* Cu3VWO7 [R3m]: GGA-PBE ΔEf -1.49 eV/atom
* Cr4ZrSc [#164]: r²SCAN crystallographic density Dx 5.49 g/cm³, decomposition energy ΔEd (compound minus competing phases) 144 meV per atom, cohesive energy 3.80 eV/atom, D(EF) 0.88 per eV per atom
* FeNa2Cl2F4 [#12]: r2SCAN+U calculated bandgap energy 1.37 eV
* AgCO3 [C2/c]: rev-vdW-DF2 crystallographic density Dx 4.78 g/cm³, decomposition energy ΔEd (compound minus competing phases) -5 meV per atom, D(EF) 0.34 per eV per atom
* Tb3HO4 [#187]: GGA-PBEsol crystallographic density Dx 8.48 g/cm³
* SrCrB2O6 [#2]: r2SCAN+U (remark: the magnetic order is undecided) magnetization M 0.20 μB per atom
* TaCs3S4 [#62]: r2SCAN+rVV10 ΔEf -1.55 eV/atom
* BiBaRb [#62]: r²SCAN calculated direct gap Eg^dir 1.10 eV